Calculated properties

- MoOCl4 on H-precovered Ru(0001) at one monolayer, H in fcc hollows, associative (non-dissociative) adsorption at 0.99 nm⁻²: r2SCAN+rVV10 substrate deformation energy E_def,sub 0.02 eV, molecular deformation energy on adsorption 0.07 eV, interaction term of the adsorption energy, with adsorbate and surface in their deformed geometries -1.11 eV, E_ads,nl (nonlocal dispersion part of the adsorption energy) -0.56 eV, ΔE_ZPE on adsorption 0.00 eV, maximum adsorbate vibrational wavenumber (harmonic approximation) 1061 cm^-1
- SiOCH, modeled as methylated amorphous SiO2 with 2.8 Si-CH3 and 1.4 OH per nm², reaction OH* + BuSH → SBu* + H2O (BuSH = butanethiol), in-plane cell area 1.45 nm²: r2SCAN+rVV10 (remark: one patch of a glass that a learned potential made; the slab may have a lower form) Bader net atomic charge of the reacting Si at the saddle point 3.27 e, Bader net atomic charge of the reacting O at the saddle point -1.33 e, Bader net atomic charge of the reacting S at the saddle point -0.62 e, Bader net atomic charge of the reacting H at the saddle point 0.54 e
- the gas-phase dissociative ionization e⁻ + SiH2(NH2) → SiH(NH2) + H⁺ + 2 e⁻: ωB97M-V//ωB97X-D3(BJ) (remark: not checked against measurements) reaction threshold energy from thermochemistry at 0 K 15.50 eV
- Cu in place of one Mo atom 2.5 Å below the Mo(111) surface: BEEF-vdW on rescaled rev-vdW-DF2 geometries (remark: the same calculation in rev-vdW-DF2 missed its lab check on pure metals; reference state: run without spin, though it may be magnetic) ΔE_seg (this site minus the equivalent site at 5.2 Å depth) 0.00 eV
- amorphous InGaZnO4 with a low mass density of 5.53 g cm⁻³, Ga atom (bonded to 4 O at 1.83 to 1.88 Å), non-defective cell, melt-quench realization 8: r2SCAN with semicore states (remark: such values missed their lab check; a learned potential made the glass) ⁷¹Ga quadrupole coupling C_Q (eQV_zz/h) -11.4 MHz
- clean (110) face of GaAs, reaction Al(CH3)3(g) → Al(CH3)2* + CH3* (dissociative adsorption; Al(CH3)2 goes to the As atom and CH3 to the Ga atom) at two bonded surface atoms (bare Ga and bare As), in-plane supercell area 1.35 nm²: r2SCAN+rVV10 TS distance between the Al and As atoms that become bonded 2.43 Å, TS distance between the C and Ga atoms that become bonded 2.02 Å, R(Al-C) in the transition-state geometry, bond broken 2.65 Å, lower bound on the size of the imaginary frequency along the reaction coordinate at the TS 50 cm^-1
- HfO2(-111) (monoclinic, hydroxylated, 2.3 terminal OH nm⁻² + 2.3 bridging OH nm⁻²), Cl atom (bonded to Ta; Cl-Ta 2.32 Å; one of 2 alike) of intact adsorbed TaCl5, surface concentration Γ = 0.76 nm⁻²: r2SCAN ΔSCF on r2SCAN+rVV10 geometries (remark: its lab check passed, but had no case like this; a bond of the surface opens) binding energy E_b of the chlorine 2p3/2 level with respect to the vacuum level of the surface without adsorbates (calibrated to one measured line) 204.07 eV
- ordered Hf0.5Zr0.5O2 in Pc, point defect Pt(Hf), total magnetization (μB): 0 for q = 0, 1 for q = -1: HSE acceptor ionization energy (0/−) 2.89 eV, (0/−) acceptor level below the conduction band 2.73 eV
- amorphous Si3N4 with 4.3 NH2 and 4.3 NH per nm², reaction N-H* + Ru(tmm)(CO)3 → N-Ru(CO)3(tmm·H)* (Ru(tmm)(CO)3 = tricarbonyl(trimethylenemethane)ruthenium) at a full inhibitor layer of methanesulfonic acid (bound by MeSO3H + NH2* → CH3SO3* + NH3; 3.4 per nm²), 1.16 nm² cell: optB88-vdW//r2SCAN+rVV10 (remark: not checked against measurements; its edge-sharing tetrahedra may be unusually reactive; one patch of a glass that a learned potential made; the slab has a lower form) energy change of reaction from isolated reactants to adsorbed products 0.71 eV
- gas-phase dissociative ionization e⁻ + isoprene → CH3C(CH2)CCH2 + H⁺ + 2 e⁻, parent molecule: 2-methyl-1,3-butadiene: B2GP-PLYP-D3(BJ)//ωB97X-D3(BJ) (remark: this method's mean absolute error is over its lab check's limit) reaction threshold energy from thermochemistry at 0 K 17.82 eV
- an isolated pair of neutral Cs and Bi atoms, lowest electronic state found, spin-unrestricted: scalar-relativistic r2SCAN net unpaired electron count at an internuclear distance of 0.4 Å 0.00, net unpaired electron count at an internuclear distance of 0.45 Å 0.00, net unpaired electron count at an internuclear distance of 0.5 Å 0.00, net unpaired electron count at an internuclear distance of 0.6 Å 0.00, net unpaired electron count at an internuclear distance of 0.8 Å 2, net unpaired electron count at an internuclear distance of 0.9 Å 4
- strained Ge(001)-2x1:H (+1.5% in-plane, negative for compression), reaction H* + H* → H2(g) (recombinative desorption) at neighbouring atoms of two dimers in one row (Ge-H and Ge-H), in-plane supercell area 2.64 nm²: rev-vdW-DF2//r2SCAN+rVV10 (remark: r2SCAN+rVV10 missed its lab check on barriers) activation barrier 1.38 eV, backward barrier from the adsorbed products 0.08 eV